With PBEsol, we obtain for SnGe2SiO8 (Imm2, #44) (at a pressure of 4 GPa) a harmonic mean of the directional hole effective masses of 1.280 m_0.
Calculations on Na3VO4 (I-42m, #121) with HSE06 yield a calculated lowest direct bandgap of 5.624 eV.
Calculations on Bi2SSeTe (R3m, #160) with PET-MAD-S 1.6+D3(BJ) (machine-learned potential) yield a VRH shear modulus G of 21.33 GPa, a Young's modulus (Voigt–Reuss–Hill average) of 53.55 GPa, a C11 of 80.66 GPa, a C12 of 23.97 GPa, a C13 of 22.78 GPa and a C33 of 42.91 GPa.
With PBEsol, we obtain for PtCoCu2 (R3m, #160) a mean density of states in a window of roughly ±0.2 eV centred on EF of 0.782 states/eV per atom, a mean Fermi velocity ⟨vF⟩ of 3.888 10⁵ m/s, a spin polarisation of the electronic states near the Fermi level of -58.11 % and a largest local magnetic moment (spin contribution) of 1.805 Bohr magnetons.
With LDA, we obtain for ordered Mg0.5Zn0.5F2 (Cmmm, #65) (remark: without LO-TO splitting) a highest-frequency Γ mode without LO–TO splitting of 551 1/cm.
With SevenNet-l3i5 (machine-learned potential), we obtain for In3Li5O4 (Pm, #6) (remark: doubtful: it relaxed to a cell whose proportions differ from the given one's by over 8%; without LO-TO splitting) a highest-frequency Γ mode without LO–TO splitting of 703 1/cm.
With PBE, we obtain for Rb2Mn5Sb4 (Cmcm, #63) an E_f of 0.0 eV per atom.
Calculations on Bi3FeAl2O9 (P4/mmm) with SCAN yield a mean density of states in a window of roughly ±0.4 eV centred on EF of 0.103 states/eV per atom and a spin polarisation of the electronic states near the Fermi level of -21.79 %.